Computed values

Compound & Space group & Method & Result \\
\hline
Zn4In2O7 & P63/mmc & r2SCAN & ε_inf 4.46; ε_ion 8.80; real part of the refractive index 2.11; optical birefringence 0.019; below-bandgap Fresnel reflectance 0.128; clamped-ion polarisability 21.0 Å³ per formula unit \\
Pb2As3O6Br & P21/m & r2SCAN & ε_inf 4.16; ε_ion 21.4; real part of the refractive index 2.04; optical birefringence 0.110; below-bandgap Fresnel reflectance 0.117; clamped-ion polarisability 28.2 Å³ per formula unit \\
tetragonal lead fluoroiodide & #129 & r2SCAN and r2SCAN+rVV10 & ε_inf 5.47; ε_ion 36.8; real part of the refractive index 2.34; optical birefringence 0.371; below-bandgap Fresnel reflectance 0.161; clamped-ion polarisability 11.3 Å³ per formula unit \\
monoclinic barium vanadium oxide (Ba2V3O9) & #4 & HSE06 & ε_inf 3.60; real part of the refractive index 1.90; optical birefringence 0.097; below-bandgap Fresnel reflectance 0.096; clamped-ion polarisability 23.2 Å³ per formula unit \\
monoclinic InGeS3 & #12 & HSE06 & ε_inf 6.62; real part of the refractive index 2.57; optical birefringence 0.229; below-bandgap Fresnel reflectance 0.194; clamped-ion polarisability 17.6 Å³ per formula unit \\
rhombohedral strontium erbium rhodium oxide (Sr3ErRhO6) & #167 & HSE06 & ε_inf 4.10; real part of the refractive index 2.02; optical birefringence 0.160; below-bandgap Fresnel reflectance 0.115; clamped-ion polarisability 18.8 Å³ per formula unit \\
orthorhombic copper aluminum tin sulfide (CuAlSnS4) & #74 & r2SCAN & ε_inf 8.07; ε_ion 4.60; real part of the refractive index 2.84; optical birefringence 0.098; below-bandgap Fresnel reflectance 0.230; clamped-ion polarisability 22.3 Å³ per formula unit \\
trigonal HoCrTeO6 & #163 & r2SCAN+U and HSE06 & ε_inf 3.81; ε_ion 8.05; real part of the refractive index 1.95; optical birefringence 0.155; below-bandgap Fresnel reflectance 0.104; clamped-ion polarisability 12.6 Å³ per formula unit \\